First-principles data

compound & space group & case & method & remark & B$_0$ [GPa] \\
\hline
Zr$_3$MoC$_4$ & I4/mmm, #139 & - & DFT-r2SCAN & - & 255 \\
Ni3AgSn2Sb & Cm & - & SevenNet-l3i5 (machine-learned potential) & - & 92 \\
NiCo$_2$Al$_3$ & I4/mmm, #139 & - & PET-OMat-S (machine-learned potential) & - & 167 \\
Fe$_3$Te$_4$ & C2/m, #12 & - & PET-OMat-S (machine-learned potential) & not the ground state & 73 \\
CaCoPdGe2 & I-4m2 & - & DFT-HSE06 & - & 88 \\
CoFePdNi & P2/m, #10 & - & DFT-PBEsol & - & 213 \\
Pb$_3$MgTeSSe$_2$ & C2/m, #12 & - & MACE-MPA-0 (machine-learned potential) & - & 42 \\
Ba$_2$Au$_6$AlTl$_5$ & Pm, #6 & - & PET-MAD-S 1.6 (machine-learned potential) & - & 46 \\
FeIr$_2$Rh & I$\bar{4}$m2, #119 & - & SevenNet-l3i5 (machine-learned potential) & - & 263 \\
ordered LaAl$_{0.75}$In$_{0.25}$ & C2/m, #12 & - & DFT-r2SCAN & - & 54 \\
RuNi$_3$Cu$_4$ & P$\bar{4}$m2, #115 & - & DFT (LDA) & doubtful & 231 \\
LaSH & P$\bar{6}$m2, #187 & - & DFT-r2SCAN & - & 83 \\
NbNi$_2$Pt$_3$Al$_2$ & P3m1, #156 & - & PET-OMat-S (machine-learned potential) & - & 185 \\
Hf$_3$Zr$_3$PtSb$_2$ & P$\bar{6}$2m, #189 & - & PET-OMat-S (machine-learned potential) & - & 118 \\
RhPd$_3$ & Pmmn, #59 & using the RhNi$_3$ cell parameters & MACE-MPA-0 (machine-learned potential) & - & 592 \\
La$_2$CI$_2$ & P$\bar{3}$m1, #164 & using the Y$_2$CI$_2$ cell parameters & rev-vdW-DF2 & - & 74 \\